DFT results

When a 2D sheet of InS (+2.4% uniaxial strain along a shortest lattice vector, other dimensions held) is calculated with PBE+D3(BJ)+SOC, the electron affinity is 4.5 eV.